Computed values

Crystal	Symmetry	System	Functional	Result
hexagonal zirconium triiodide	P6$_3$/mcm, hexagonal	-	r²SCAN+D4	reflectance at 633 nm 14 %; share of sunlight that a flat surface absorbs 75 %
SrHg	Pm-3m	-	r²SCAN	reflectance at 633 nm 71 %; transmittance of daylight through a film 10 nm thick 48 %; contrast of the reflectance between polarisations at 633 nm 0 points
rhombohedral zirconium monochloride	R$\bar{3}$m, rhombohedral	-	r²SCAN+D4	reflectance at 633 nm 32 %; share of sunlight that a flat surface absorbs 65 %
trigonal Ta$_2$MoS$_6$	P3m1, trigonal	-	r²SCAN	reflectance at 633 nm 28 %; transmittance of daylight through a film 10 nm thick 52 %
hexagonal HfTe	P$\bar{6}$m2, hexagonal	wavelength: 633, thickness: 10	r²SCAN+D4	reflectance at 633 nm 46 %; plasmonic quality −ε1/ε2 at 633 nm 0.00; lightness L* 72; redness a* 2; yellowness b* -2; chroma C* 3
RbAu	Cmcm	wavelength: 633, thickness: 10	GGA-PBEsol	reflectance at 633 nm 30 %; plasmonic quality −ε1/ε2 at 633 nm 0.00; lightness L* 63; redness a* -1; yellowness b* -2; chroma C* 2
trigonal Hf$_2$Zr$_2$S$_3$	P$\bar{3}$m1, trigonal	wavelength: 633, thickness: 10	r²SCAN	reflectance at 633 nm 50 %; plasmonic quality −ε1/ε2 at 633 nm 0.00; lightness L* 77; redness a* -2; yellowness b* 7; chroma C* 8
hexagonal SrAs	P$\bar{6}$2m, hexagonal	wavelength: 633, thickness: 10	GGA-PBEsol	reflectance at 633 nm 35 %; plasmonic quality −ε1/ε2 at 633 nm 0.00; lightness L* 67; redness a* 0.00; yellowness b* -7; chroma C* 7
monoclinic AcBiTe	P2$_1$/m, monoclinic	wavelength: 633, thickness: 10	r²SCAN	reflectance at 633 nm 39 %; plasmonic quality −ε1/ε2 at 633 nm 0.00; lightness L* 58; redness a* 15; yellowness b* -2; chroma C* 15
rhombohedral CuI$_3$	R$\bar{3}$m, rhombohedral	-	r²SCAN+D4	reflectance at 633 nm 19 %; share of sunlight that a flat surface absorbs 82 %
tetragonal Re$_3$BeAlSi$_4$	I4mm, tetragonal	wavelength: 633, thickness: 10	r²SCAN	reflectance at 633 nm 40 %; plasmonic quality −ε1/ε2 at 633 nm 0.00; lightness L* 70; redness a* 0.00; yellowness b* -3; chroma C* 3